Calculated properties

HSE06-D3(BJ)//r²SCAN+rVV10 predicts that the etch step *Zn + *OH + HF(g) + NH3(g) → *Zn-F + H2O(g) + NH3(g) (HF turning OH into H2O, with NH3 as the proton's relay, with its F going to Zn) on a-InGaZnO₄, surface OH number density = 6.9 per nm² (1.16 nm² supercell) (remark: not checked against measurements; a better way to the gas may need less; a higher saddle may lie on the way; one patch of a glass that a learned potential made; the saddle covers only a later part of the step; the surface is metastable, as it has a lower form) has an overall barrier (largest rise from any state to a later one, desorption included) of 1.99 eV.
rev-vdW-DF2//r²SCAN+rVV10 predicts that the etch step (*Ge)GeBr3 + Br(g) → *Ge• + GeBr4(g) (Br• breaking the last Ge-Ge back bond; once the site has reacted with 2 HBr) on Ge(100) 2×1 with both atoms of every dimer bearing one H (1.28 nm² supercell) (remark: r2SCAN+rVV10 missed its lab check on barriers; a barrierless path may exist; a structure isn't fully relaxed; its electronic state is in doubt; semilocal DFT tends to lower or remove radicals' barriers) has an overall barrier (largest rise from any state to a later one, desorption included) of 0.45 eV.
rev-vdW-DF2 predicts that F out-diffusion at the Mo(100) surface (1.3 F atoms/nm², from the lowest-energy site at a depth of 2.15–4.3 Å to the lowest-energy site within 2.15 Å below the surface) (remark: not checked against measurements) has an overall barrier (without zero-point energy) of 0.30 eV, a zero-point correction to the barrier of -0.02 eV and a rate prefactor (300 °C) of 7.1e+12 s⁻¹.
r²SCAN+rVV10 gives the ligand transfer F* + TaCl5 → Cl* + TaFCl4, which hands Cl to a top Zn atom (originally bonded to 4 F and 1 O) on fluorine-passivated wurtzite ZnO(101̄0) with 11.9 fluorine atoms per nm² (1.34 nm² supercell) (remark: this method missed its lab check on barriers; a higher saddle may lie on the way; a lower path may exist; a more strongly bound state lies off this path; the surface is metastable, as it has a lower form) an overall barrier (largest rise from any state to a later one, desorption included) of 1.22 eV.